Simulation summary

formula, case, theory, remark, bond length d(C-H) [Å], bond length d(C-O) [Å], interatomic distance between bonded C atoms [Å], height z (z = 0 at the top heavy atom of the adsorbate-free surface) [Å]
"fluorinated monoclinic HfO2(-111), with 18.3 F per nm²", "C atom (bonded to 2 H, O and C) of intact adsorbed EtOH, coverage 0.76 per nm²", r²SCAN+rVV10, "the surface is metastable, as it has a lower form; a bond of the surface opens", 1.09, 1.47, 1.51, 1.3